Simulation summary

## cubic Mg4Nd6Co12Pd [Im-3m]
PBE results
formation energy: 0.01 eV/atom

## orthorhombic SbVO4 [Cmmm]
PBEsol results
formation energy: -1.82 eV/atom

## Al3PAs2 [I-4m2], -0.75% uniaxial strain along [100]
HSE06@PBE results
theoretical smallest direct gap: 2.505 eV

## orthorhombic ZrSnO4 [Cmmm], -1% biaxial strain parallel to (010)
PBEsol results
theoretical band gap: 2.30 eV